Simulation summary

molybdenum palladium selenide (Mo3PdSe8) (#148) | DFT (r2SCAN) | enthalpy of mixing ΔH_mix from the Pbca end members PdSe2 and MoSe2: -5.829 meV per atom | Voigt-Reuss-Hill Poisson ratio ν_VRH: 0.273 | longitudinal sound speed in the polycrystalline material: 4.924 km s⁻¹ | transverse elastic wave velocity in the polycrystal: 2.751 km s⁻¹ | Debye temperature from elastic wave velocities: 334.9 K
molybdenum palladium selenide (MoPdSe4) (#14) | hybrid DFT (HSE06) (remark: doubtful: the cell and its end members may not have kept one structure) | enthalpy of mixing ΔH_mix from the Pbca end members PdSe2 and MoSe2: 35.23 meV per atom